Simulation summary

Compound, Symmetry, Case, Theory, Remark, Result
FrKI2, R-3m, +3% biaxial strain in the (0001) plane, vdW-DF-cx, -, "energy relative to the unstrained cell 2.864 meV/atom; mean in-plane stress, positive in tension 0.294 GPa"
In2Te, Cmcm, -2% biaxial strain in the (100) plane, DFT-PBEsol, -, lowest optical phonon at the zone centre (negative if imaginary) 21.16 cm⁻¹
PbCl2, P2_1/m, +1.5% biaxial strain in the (100) plane, DFT-HSE06, -, lowest optical phonon at the zone centre (negative if imaginary) 31.86 cm⁻¹
K2TlCl3, Immm, -, DFT-r2SCAN, doubtful, hole mass (harmonic mean over directions) 1.011 m_e